Calculations on hexagonal ErInO3 with r²SCAN (remark: 4f moments left out) yield a magnetic moment of 0.00 Bohr magnetons per atom.
Calculations on Ag3IrS6Ta2 in #166 with HSE06 yield a calculated electronic band gap of 0.35 eV.